Calculated properties

With HSE06, we obtain for the CoAl5(10-10) surface (P-3m1) (9.7 Å thick film) (remark: doubtful: it includes the strain energy of another functional's geometry) a surface energy of 1.00 J/m². With HSE06, we obtain for a (001) slab of barium titanate (BaTiO3) (C2/m) (18.1 Å thick film) a surface energy of 0.65 J/m². Calculations on the BaSrCuGe(11-20) surface (R3m) (10.8 Å thick film) with optB88-vdW (remark: doubtful: it includes the strain energy of another functional's geometry) yield a surface energy of 0.59 J/m². Calculations on the Au4InGa2(10-11) surface (R-3m) (7.3 Å thick film) with HISS (remark: doubtful: it includes the strain energy of another functional's geometry) yield a surface energy of 0.54 J/m². Calculations on the (10-10) surface of Al2GaB3N6 (P31m) (8.6 Å film) with LDA (remark: doubtful: it includes the strain energy of another functional's geometry) yield a surface energy of 1.22 J/m². With r2SCAN, we obtain for a (100) slab of manganese aluminum (MnAl) (Pmma) (8.5 Å thick film) (remark: doubtful) a surface energy of 1.54 J/m². Calculations on the Ta2W(0001) surface (P-3m1) (8.5 Å thick film) with TM (remark: doubtful: it includes the strain energy of another functional's geometry) yield a surface energy of 3.38 J/m². With r2SCAN, we obtain for the ScHfZnIn(110) surface (P4mm) (6.7 Å thick film) a surface energy of 1.38 J/m². Calculations on the InAl8(001) surface (I4/mmm) (6.0 Å thick film) with r2SCAN yield a surface energy of 0.93 J/m². With PET-OMat-S (machine-learned potential), we obtain for the (110) surface of Ti3CrRu4 (P4/mmm) (8.6 Å film) a surface energy of 2.41 J/m². With PBEsol, we obtain for the Pt2NiSi4(10-11) surface (R-3m) (9.7 Å thick film) a surface energy of 1.25 J/m². Calculations on the Cs5CuSb2(11-20) surface (R-3m) (9.5 Å thick film) with PBEsol yield a surface energy of 0.27 J/m².